Calculated properties

Hg4S3Se (space group I4/mmm) / PET-MAD-S 1.6 (machine-learned potential) / volume 22 Å³ per atom
Na2AuCoO4 (space group Cm, No. 8), (100) in-plane biaxial strain of +0.75% / DFT (PBEsol) (remark: doubtful: it relaxed to a cell whose proportions differ from the given one's by over 8%) / volume 14 Å³ per atom
RbLiTl2BrCl3 (space group Pm, No. 6) / DFT (r2SCAN) / volume 33 Å³ per atom
trigonal GeSb4Te7, uniaxially strained by +1.5% along [11-20] / r²SCAN+rVV10 / volume 32 Å³ per atom